First-principles data

Task: estimate the DFT-r2SCAN result for WFeIr2 in I4/mmm, tetragonal.
Answer: magnetic moment 0.7 μB/atom

Task: estimate the BLYP result for the CdSnGe2O6 (001) surface in C2/c, monoclinic (10.5 Å film) (remark: doubtful: it includes the strain energy of another functional's geometry).
Answer: surface energy per unit area 0.2 J/m²